First-principles data

crystal  system  theory  remark  result
solid Si3O2Cl8 (SMILES Cl[Si](Cl)(Cl)O[Si](Cl)(Cl)O[Si](Cl)(Cl)Cl)  crystal of discrete molecules packed in Pnma, primitive cell of 4 f.u.  PBE0-D4//rev-vdW-DF2  the same calculation in rev-vdW-DF2 missed its lab check on differences between like compounds; melting and decomposition are ignored  common logarithm of the equilibrium vapor pressure in Pa at 50 °C 0.6
solid La(thd)3(bipy)  molecular crystal, space group P-1, 2 formula units per primitive cell, hypothetical packing copied from the Dy analogue  PBE0-D4//rev-vdW-DF2  the same calculation in rev-vdW-DF2 missed its lab check on differences between like compounds; melting and decomposition are ignored; this method overstates metal-organics' vapor pressures, on average over tenfold; a very soft mode may overstate the entropy and pressure  common logarithm of the equilibrium vapor pressure in Pa at 25 °C -7.7; common logarithm of the equilibrium vapor pressure in Pa at 175 °C 2.9; common logarithm of the equilibrium vapor pressure in Pa at 225 °C 4.9; common logarithm of the equilibrium vapor pressure in Pa at 275 °C 6.6; solid–vapour equilibrium temperature at 1 Torr 433 K
solid Lu(C2H12B2N)3(thf) (C2H12B2N has SMILES [BH3-][N+]([BH3-])(C)C)  molecular crystal, space group P21/c, 4 formula units per primitive cell  r2SCAN+rVV10//rev-vdW-DF2  the same calculation in rev-vdW-DF2 missed its lab check on differences between like compounds; melting and decomposition are ignored  common logarithm of the equilibrium vapor pressure in Pa at 25 °C -8.6; common logarithm of the equilibrium vapor pressure in Pa at 200 °C 1.1; common logarithm of the equilibrium vapor pressure in Pa at 250 °C 2.7; common logarithm of the equilibrium vapor pressure in Pa at 300 °C 4.0; solid–vapour equilibrium temperature at 1 Torr 504 K
solid Zn(C11H22N2OPS)2 (C11H22N2OPS has SMILES CC(C)P([S-])(=NC(=O)N1CCCC1)C(C)C)  molecular solid, space group: P1̄, formula units per primitive cell: 2  r2SCAN+rVV10//rev-vdW-DF2  the same calculation in rev-vdW-DF2 missed its lab check on differences between like compounds; melting and decomposition are ignored; a very soft mode may overstate the entropy and pressure  common logarithm of the equilibrium vapor pressure in Pa at 225 °C 0.4; common logarithm of the equilibrium vapor pressure in Pa at 275 °C 2.3; common logarithm of the equilibrium vapor pressure in Pa at 325 °C 3.9
solid Bi(C7H14NS2)3 (C7H14NS2 has SMILES CCCCN(CC)C(=S)[S-])  molecular crystal, space group P-1, 2 formula units per primitive cell  PBE0-D4//rev-vdW-DF2  the same calculation in rev-vdW-DF2 missed its lab check on differences between like compounds; melting and decomposition are ignored; this method overstates metal-organics' vapor pressures, on average over tenfold; a very soft mode may overstate the entropy and pressure  common logarithm of the equilibrium vapor pressure in Pa at 25 °C -17.9; common logarithm of the equilibrium vapor pressure in Pa at 350 °C 3.0; common logarithm of the equilibrium vapor pressure in Pa at 400 °C 4.4; common logarithm of the equilibrium vapor pressure in Pa at 450 °C 5.6; solid–vapour equilibrium temperature at 1 Torr 595 K
solid C6H20N4Si (SMILES CN(C)N[Si](C)(C)NN(C)C)  molecular solid, space group: P1̄, formula units per primitive cell: 2  r2SCAN-D4//rev-vdW-DF2  the same calculation in rev-vdW-DF2 missed its lab check on differences between like compounds; melting and decomposition are ignored  common logarithm of the equilibrium vapor pressure in Pa at -25 °C 0.8
solid Cu2(C10H21N2)2 (C10H21N2 has SMILES CCC(C)N=C(C)[N-]C(C)CC)  molecular solid with C2/c symmetry, 2-formula-unit primitive cell, idealized ordered version of a disordered crystal  r2SCAN-D4//rev-vdW-DF2  the same calculation in rev-vdW-DF2 missed its lab check on differences between like compounds; melting and decomposition are ignored; this method overstates metal-organics' vapor pressures, on average over tenfold; the crystal's structure is less sure, from a coarse mesh; a very soft mode may overstate the entropy and pressure  common logarithm of the equilibrium vapor pressure in Pa at 125 °C 1.8
solid Mg(C2H12B2N)2(thf) (C2H12B2N has SMILES [BH3-][N+]([BH3-])(C)C)  Cc molecular solid, Z(prim) = 2  rev-vdW-DF2  this method missed its lab check on differences between like compounds; melting and decomposition are ignored; this method overstates metal-organics' vapor pressures, on average over tenfold; this functional's sublimation energies depend on the pseudopotentials  common logarithm of the equilibrium vapor pressure in Pa at 25 °C -4.0; common logarithm of the equilibrium vapor pressure in Pa at 100 °C 0.2; common logarithm of the equilibrium vapor pressure in Pa at 150 °C 2.1; common logarithm of the equilibrium vapor pressure in Pa at 200 °C 3.6; solid–vapour equilibrium temperature at 1 Torr 424 K